Simulation summary

- Ti3Ru2Pt (P4/mmm), (101) surface, 5.9 Å film: LDA electron work function 3.5 eV
- Ir3Rh2(110) surface (I4/mmm, no. 139), 3.8-Å-thick slab: r2SCAN+SOC N(E) within ~0.2 eV of EF 1.779 states/eV per atom
- CaGe2P2 (R-3m), sheet, 2 layers: rVV10 CBM depth below vacuum 3.8 eV
- SrYZn2Ga2 (P-3m1), (11-20) surface, 4.4 Å film: r²SCAN γ_surf 1.1 J m⁻²
- ZnSn2 (Fm-3m): vdW-DF3-opt1 (remark: doubtful) N(E) within ~0.4 eV of EF 0.334 states/eV per atom
- Ag3Cu(11-20) surface (R-3m, no. 166), 5.6-Å-thick slab: vdW-DF-cx N(E) within ~0.2 eV of EF 0.355 states/eV per atom
- CuBiSF2 (Cmcm), (110) surface, 11.0 Å film: HISS+SOC calculated minimum direct band gap 3.610 eV
- Cs2NaFeCl6 double perovskite (Fm-3m), (110) surface, 10.9 Å film: HSE06 ionization potential (IP) 7.4 eV
- stannite-type Cu2ZnGeS4, C_Zn, 1/5 substitution: HSE06 (remark: doubtful) calculated widest gap in the density of states around EF 0.607 eV [lab value: undoped Cu2ZnGeS4 (stannite, I-42m): band gap 2.25 eV (300 K, direct)]
- Ca2LaZn2Ga2(11-20) surface (R-3m, no. 166), 6.6-Å-thick slab: r2SCAN+D3(BJ) electron work function 3.5 eV
- KHSeO3(110) surface (P-1, no. 2), 10.0-Å-thick slab: r2SCAN+D4 ionization potential (IP) 6.7 eV
- Y2CuS2Te2O14 (P-1): r²SCAN magnetic moment 0.0 μB/atom